First-principles data

Q: What does r2SCAN+rVV10 give for a (210) slab of Y₃InN [Pm3̄m]?
A: The surface energy is 1.67 J/m2.

Q: What does r2SCAN, harmonic give for KPt₂Se₃ [P3̄m1]?
A: The lowest optical phonon at Γ (negative if imaginary) by r2SCAN is 53 cm⁻¹, the highest phonon at Γ without the LO shift by r2SCAN is 226 cm⁻¹, the lowest phonon among the waves that double the cell (negative if imaginary) by r2SCAN is 16 cm⁻¹, the most imaginary phonon (negative, or 0 if there is none) by r2SCAN is 0 cm⁻¹, the top of the phonon spectrum by r2SCAN is 230 cm⁻¹ and the mean phonon frequency by r2SCAN is 144 cm⁻¹.

Task: estimate the r2SCAN result for LiRuSb [P4/nmm].
Answer: density 6.70 g/cm³, energy above competing phases 28 meV/atom, cohesive energy 3.87 eV/atom and states at Fermi level 0.38 per eV per atom

Q: What does r2SCAN give for La₂Ni₄GaSi₃ [P4mm]?
A: The formation energy is -0.72 eV/atom.

Q: What does r2SCAN give for eta-Ti₄Zn₂N?
A: The volume is 13.8 Å³/atom.

Task: estimate the r2SCAN result for Fe2Pt3Al [C2/m].
Answer: volume 14.0 Å³/atom

Q: What does r2SCAN give for a (321) slab of Ta₃Al [Pm3̄n]?
A: The surface energy is 2.44 J/m2.

Task: estimate the r2SCAN+rVV10 result for Mg₃Hg₂Se₅ [I4̄m2].
Answer: density 5.31 g/cm³, energy above competing phases 32 meV/atom and cohesive energy 3.00 eV/atom

Q: What does r2SCAN give for Nb₃Mo₂Ru [P4/mmm]?
A: The calculated band gap is 0.00 eV.

Q: What does r2SCAN give for Sc₅SbTe₄ [I4/m]?
A: The bulk modulus is 67 GPa.

Task: estimate the an estimate of Ce³⁺'s light (r2SCAN+U ΔSCF and a learned potential's force constants, scaled to measurement) result for Ca₂MgO₃ [P3̄m1].
Answer: estimated energy of Ce³⁺'s 5d-4f emission 2.14 eV

Measurements on LiNbO3 (trigonal, R3c) find a density of 4.64 g/cm³ (X-ray density).
Task: estimate the r2SCAN result for ilmenite-type lithium niobate.
Answer: density 4.41 g/cm³, energy above competing phases 31 meV/atom and cohesive energy 6.07 eV/atom

Task: estimate the r2SCAN result for a (001) slab of AgSn₂As₃ [Cc].
Answer: surface energy 0.59 J/m2

Q: What does r2SCAN give for Ti6IrZn [Pm-3] (remark: the magnetic order is undecided)?
A: The net magnetic moment is 0.46 μB/atom.

Task: estimate the HSE06 result for Ga₂AlP₃ [I4̄m2].
Answer: calculated least direct gap 2.51 eV and calculated band gap with spin-orbit coupling 2.25 eV

Task: estimate the r2SCAN result for Fe₁₇Ni₁₂ [I4̄3m].
Answer: bulk modulus 187 GPa